dissociation of an isolated AsH(NH2) molecule into As(NH2) and H⁻ upon capture of a free electron by CCSD(T)//ωB97X-D3(BJ) (remark: not checked against measurements; a ground state's spin is unsure) -> thermochemical onset at 0 K 2.15 eV
H⁺ fragment ion production via e⁻ + NiHCl → NiCl + H⁺ + 2e⁻ in the gas phase by PBE0-D3(BJ)//ωB97X-D3(BJ) (remark: not checked against measurements) -> thermochemical onset at 0 K 16.04 eV
gas-phase dissociative ionization e⁻ + EtPO3H2 → CH3CHP(O)(OH)2⁺ (rearranged) + H + 2 e⁻, parent molecule: ethylphosphonic acid by ωB97M-V//ωB97X-D3(BJ) (remark: not checked against measurements) -> thermochemical onset at 0 K 10.51 eV
gas-phase dissociative ionization e⁻ + AlBr3(OMe2) → AlBr3 + Me2O⁺ + 2 e⁻ by B2GP-PLYP-D3(BJ)//ωB97X-D3(BJ) (remark: not checked against measurements) -> thermochemical onset at 0 K 11.20 eV
gas-phase dissociative ionization e⁻ + Pt(acac) → Pt + acac⁺ (rearranged) + 2 e⁻, acac: acetylacetonato by PBE0-D3(BJ)//ωB97X-D3(BJ) (remark: not checked against measurements; a ground state's spin is unsure) -> thermochemical onset at 0 K 11.22 eV
dissociative electron ionisation of isolated Te(SiH3)2 (products: Te(SiH3), SiH3⁺, 2 e⁻) by CCSD(T)//ωB97X-D3(BJ) (remark: not checked against measurements) -> thermochemical onset at 0 K 10.74 eV
the gas-phase dissociative electron attachment e⁻ + VMe3 → VMe2 + CH3⁻ by CCSD(T)//ωB97X-D3(BJ) (remark: not checked against measurements) -> thermochemical onset at 0 K 2.29 eV
gas-phase electron-impact dissociative ionization CoH + e⁻ → H⁺ + Co + 2e⁻ by r2SCAN-D4//ωB97X-D3(BJ) (remark: not checked against measurements; the double hybrid and the other functionals disagree) -> thermochemical onset at 0 K 16.22 eV
dissociation of an isolated RhFCl2 molecule into RhFCl and Cl⁻ upon capture of a free electron by PBE0-D3(BJ)//ωB97X-D3(BJ) (remark: not checked against measurements) -> thermochemical onset at 0 K -1.40 eV
the gas-phase dissociative ionization e⁻ + BiCl3 → BiCl2⁺ + Cl + 2 e⁻ by CCSD(T)//ωB97X-D3(BJ) (remark: not checked against measurements) -> thermochemical onset at 0 K 11.35 eV
the gas-phase dissociative electron attachment e⁻ + GeF2(OH)2 → GeF(OH)2 + F⁻ by PBE0-D3(BJ)//ωB97X-D3(BJ) (remark: not checked against measurements) -> thermochemical onset at 0 K 2.00 eV
gas-phase dissociative ionization e⁻ + SiF4(NMe3) → SiF3(NMe3) + F⁺ + 2 e⁻ by PBE0-D3(BJ)//ωB97X-D3(BJ) (remark: not checked against measurements) -> thermochemical onset at 0 K 23.91 eV